DFT results

anatase HfO2, temperature: 300; DFT-PBEsol; lattice thermal conductivity along the most conductive direction at 300 K from the Boltzmann transport equation with PBEsol: 17.39 W m⁻¹ K⁻¹; smallest eigenvalue of the κ_lat tensor at T = 300 K (PBEsol): 7.19 W m⁻¹ K⁻¹; lattice thermal conductivity anisotropy ratio (max/min) at 300 K in PBEsol: 2.4; κ_l,avg (300 K, isotopically pure, BTE, PBEsol): 14.03 W m⁻¹ K⁻¹; phonon ⟨Γ/ω⟩ at 300 K (PBEsol, BTE): 1.6 %; Λ_50 (PBEsol phonon BTE, 300 K): 34.7 nm
PbV2O6 (P-3), temperature: 300; DFT-PBEsol; lattice thermal conductivity along the most conductive direction at 300 K from the Boltzmann transport equation with PBEsol: 3.47 W m⁻¹ K⁻¹; PBEsol Boltzmann-transport lattice thermal conductivity κ_l along the lowest-κ direction at 300 K: 1.98 W m⁻¹ K⁻¹; lattice thermal conductivity anisotropy κ_max/κ_min at 300 K (PBEsol, BTE): 1.75; κ_l,avg (300 K, isotopically pure, BTE, PBEsol): 2.97 W m⁻¹ K⁻¹; phonon ⟨Γ/ω⟩ at 300 K (PBEsol, BTE): 4.0 %; Λ_50 (PBEsol phonon BTE, 300 K): 7.3 nm
GaCoLa2O6 (R-3, No. 148), temperature: 300; DFT-PBEsol; lattice thermal conductivity along the most conductive direction at 300 K from the Boltzmann transport equation with PBEsol: 2.37 W m⁻¹ K⁻¹; PBEsol Boltzmann-transport lattice thermal conductivity κ_l along the lowest-κ direction at 300 K: 1.90 W m⁻¹ K⁻¹; lattice thermal conductivity anisotropy κ_max/κ_min at 300 K (PBEsol, BTE): 1.25; κ_l,avg (300 K, isotopically pure, BTE, PBEsol): 2.06 W m⁻¹ K⁻¹; mean frequency-normalised phonon line width from PBEsol at 300 K: 4.3 %; fraction of lattice thermal conductivity due to wave-like tunneling at 300 K from the Boltzmann transport equation with PBEsol: 23 %
CuBe2BS4 (I-42m), temperature: 300; DFT-PBEsol; lattice thermal conductivity along the most conductive direction at 300 K from the Boltzmann transport equation with PBEsol: 25.98 W m⁻¹ K⁻¹; κ_l,avg (300 K, isotopically pure, BTE, PBEsol): 25.59 W m⁻¹ K⁻¹; 4ph share of the total scattering rate of heat-carrying phonons in a PBEsol phonon BTE calculation at 300 K: 7 %; Λ_50 (PBEsol phonon BTE, 300 K): 218.7 nm
α-Ga2O3 (R-3c, No. 167), temperature: 300; DFT-PBEsol; lattice thermal conductivity along the most conductive direction at 300 K from the Boltzmann transport equation with PBEsol: 16.29 W m⁻¹ K⁻¹; PBEsol Boltzmann-transport lattice thermal conductivity κ_l along the lowest-κ direction at 300 K: 13.87 W m⁻¹ K⁻¹; lattice thermal conductivity anisotropy κ_max/κ_min at 300 K (PBEsol, BTE): 1.17; κ_l,avg (300 K, isotopically pure, BTE, PBEsol): 14.79 W m⁻¹ K⁻¹; mean frequency-normalised phonon line width from PBEsol at 300 K: 2.0 %; fraction of lattice thermal conductivity due to wave-like tunneling at 300 K from the Boltzmann transport equation with PBEsol: 4 %
ThCeO4 (I4_1/amd, No. 141), temperature: 300; DFT-PBEsol; lattice thermal conductivity along the most conductive direction at 300 K from the Boltzmann transport equation with PBEsol: 10.15 W m⁻¹ K⁻¹; PBEsol Boltzmann-transport lattice thermal conductivity κ_l along the lowest-κ direction at 300 K: 9.97 W m⁻¹ K⁻¹; lattice thermal conductivity anisotropy κ_max/κ_min at 300 K (PBEsol, BTE): 1.02; κ_l,avg (300 K, isotopically pure, BTE, PBEsol): 10.04 W m⁻¹ K⁻¹; phonon ⟨Γ/ω⟩ at 300 K (PBEsol, BTE): 2.1 %; fraction of lattice thermal conductivity due to wave-like tunneling at 300 K from the Boltzmann transport equation with PBEsol: 7 %